trigonal SrLaPt2P2 (P-3m1) by PET-OMAD-S (machine-learned potential) => C44 39.27 GPa, Poisson's ratio (Voigt–Reuss–Hill average) 0.326, aggregate compressional wave velocity V_P 4.069 km s⁻¹, transverse elastic wave velocity in the polycrystal 2.068 km s⁻¹, Debye temperature from elastic wave velocities 249.8 K
tetragonal Cr4Zn (I4/m) by MACE-MPA-0 (machine-learned potential) => C44 77.91 GPa, Poisson's ratio (Voigt–Reuss–Hill average) 0.250, aggregate compressional wave velocity V_P 5.766 km s⁻¹, transverse elastic wave velocity in the polycrystal 3.330 km s⁻¹, Debye temperature from elastic wave velocities 476.8 K
tetragonal Cu3SbTe4 (I-42m) by PET-OMAD-S (machine-learned potential) => C44 23.85 GPa, Poisson's ratio (Voigt–Reuss–Hill average) 0.359, aggregate compressional wave velocity V_P 3.529 km s⁻¹, transverse elastic wave velocity in the polycrystal 1.656 km s⁻¹, Debye temperature from elastic wave velocities 184.2 K
tetragonal TaAs (I41md), under 12 GPa pressure by GGA-PBEsol => C44 106.0 GPa, Poisson's ratio (Voigt–Reuss–Hill average) 0.298, aggregate compressional wave velocity V_P 5.460 km s⁻¹, transverse elastic wave velocity in the polycrystal 2.927 km s⁻¹, Debye temperature from elastic wave velocities 385.0 K